Computed values

| Formula | Symmetry | Functional | Remark | Result |
|---|---|---|---|---|
| V3O5 | Cc, No. 9 | r2SCAN+U | - | spin polarisation of a current along its best direction 0.00 %; largest altermagnetic splitting 0.00 eV; mean altermagnetic splitting 0.000 eV |
| CoRu | P63/mmc, No. 194 | r2SCAN meta-GGA | - | spin polarisation of a current along its best direction 0.00 %; largest altermagnetic splitting 0.51 eV; mean altermagnetic splitting 0.067 eV; lead of the best altermagnetic order over the best other 5.6 meV per magnetic atom |
| CaCuO2 | I41/amd, No. 141 | r2SCAN+U | not an altermagnet | spin polarisation of a current along its best direction 0.00 %; largest altermagnetic splitting 0.00 eV; mean altermagnetic splitting 0.000 eV |
| MoPO4 | Cmcm | r2SCAN+U | not an altermagnet | spin polarisation of a current along its best direction 0.00 %; largest altermagnetic splitting 0.00 eV; mean altermagnetic splitting 0.000 eV |